DFT results

Within GGA-PBEsol, a neutral Ni-on-Au antisite in Mg2NiAu4 (I4/mmm) (28-atom cell, from the pure elements) is found to have a defect formation energy of 0.68 eV.
Within DFT-LDA, a neutral vacant Pd site in Ca2PtPdSn4 (Amm2, no. 38) (32 atoms per supercell, pure elements as reference) (remark: doubtful: it includes the strain energy of another functional's geometry) is found to have a defect formation energy of 2.00 eV.
A neutral Rb vacancy in Rb2TcCl6 (Fm-3m) (36-atom cell, from the pure elements) was studied in r2SCAN meta-GGA, where its defect formation energy equals 4.39 eV.
Within HSE06 hybrid DFT, a neutral vacant Se site in Y8SbTe4Se3 (R-3m, no. 166) (32 atoms per supercell, pure elements as reference) (remark: doubtful: it includes the strain energy of another functional's geometry) is found to have a defect formation energy of 4.63 eV.
A neutral vacant Ga site (site 1 of 3) in Sr2ZnGa4Al3 (P-4m2, no. 115) (30 atoms per supercell, pure elements as reference) was studied in r2SCAN meta-GGA, where its defect formation energy equals 1.19 eV.
A neutral vacant Ba site in BaB6 (Pm-3m, no. 221) (Ba-rich limit, 56-atom supercell) was studied in MS-B86bl, where its defect formation energy equals 5.37 eV.
Within r2SCAN+D4, a neutral Hg vacancy in MgCd2HgS4 (Pm) (32-atom cell, from the pure elements) is found to have a defect formation energy of 3.52 eV.
Within PET-MAD-S 1.6 (machine-learned potential), a neutral Ti interstitial in HfTi4Se8Te2 (P-3m1) (45-atom cell, from the pure elements) (remark: doubtful: it includes the strain energy of another functional's geometry) is found to have a defect formation energy of -1.22 eV.
Within vdW-DF3-opt2, a neutral Li interstitial in In3GaAl3P7 (Imm2) (28-atom cell, from the pure elements) (remark: doubtful: it includes the strain energy of another functional's geometry) is found to have a defect formation energy of 0.40 eV.
A neutral vacant Ti site in TiMo7 (R-3m, no. 166) (Ti-rich limit, 32-atom supercell) was studied in BEEF-vdW (remark: doubtful: it includes the strain energy of another functional's geometry), where its defect formation energy equals 3.83 eV.
A neutral vacant vanadium site in MgVSiO5 (Cc, no. 9) (32 atoms per supercell, pure elements as reference) was studied in GGA-PBEsol, where its defect formation energy equals 7.27 eV.
Neutral interstitial O in La3Cu4P4 (Immm, no. 71) (33 atoms per supercell, pure elements as reference) was studied in GGA-PBEsol, where its defect formation energy equals -3.75 eV.
A neutral native Sn interstitial in La3IrPd2Sn3 (P-62m, no. 189) (27 atoms per supercell, pure elements as reference) was studied in r2SCAN-L (remark: doubtful: it includes the strain energy of another functional's geometry), where its defect formation energy equals 2.77 eV.
A neutral vacant Pd site in SrPd3CuB (P6/mmm, no. 191) (36 atoms per supercell, pure elements as reference) was studied in GGA-PBEsol, where its defect formation energy equals 2.36 eV.
Within SevenNet-0 (machine-learned potential), a neutral native In interstitial in Au4In2Sb (P21/m, no. 11) (28 atoms per supercell, pure elements as reference) is found to have a defect formation energy of 0.79 eV.
Within r2SCAN+D3(BJ), neutral interstitial H in MgZn6O7 (R3m, no. 160) (42 atoms per supercell, pure elements as reference) is found to have a defect formation energy of 1.67 eV.
Within GGA-PBEsol, a neutral vacant Si site (site 5 of 5) in Ge2Si9C (Cm, no. 8) (36 atoms per supercell, pure elements as reference) is found to have a defect formation energy of 2.11 eV.
Within DFT-LDA, a neutral vacant Se site (next to 4 Zn) in ordered Mg0.2Zn0.8Se (I-4, no. 82) (30 atoms per supercell, pure elements as reference) (remark: doubtful: it includes the strain energy of another functional's geometry) is found to have a defect formation energy of 4.00 eV.
A neutral Si antisite on the Rh site (12-fold site) in Ce4Rh12Si (Im-3m, no. 229) (34 atoms per supercell, pure elements as reference) was studied in HSE06 hybrid DFT (remark: doubtful: it includes the strain energy of another functional's geometry), where its defect formation energy equals -1.31 eV.
Within r2SCAN+D3(BJ), a neutral Pt vacancy (site 1 of 2) in TaPt3Se8 (P-3m1) (36-atom cell, from the pure elements) is found to have a defect formation energy of 3.82 eV.
A neutral Fe antisite on the Mn site (8-fold site) in Mn5FeNi4 (P4/m, no. 83) (30 atoms per supercell, pure elements as reference) was studied in GGA-PBEsol, where its defect formation energy equals 0.18 eV.
A neutral vacant La site (next to 1 Al and 6 Sn) in La4AlSn3 (Pmm2, no. 25) (32 atoms per supercell, pure elements as reference) was studied in r2SCAN meta-GGA, where its defect formation energy equals 2.80 eV.
Within LAK, a neutral vacant W site in WPt6Ag (P4/mmm, no. 123) (32 atoms per supercell, pure elements as reference) (remark: doubtful: it includes the strain energy of another functional's geometry) is found to have a defect formation energy of 0.83 eV.
A neutral Y interstitial in Y8SbAs3Te4 (R-3m) (32-atom cell, from the pure elements) was studied in r2SCAN meta-GGA, where its defect formation energy equals 4.76 eV.